Calculated properties

According to PET-OMat-S (machine-learned potential), FeCoPt$_{2}$ (space group #65) has an atomic volume of 14 Å^3/atom.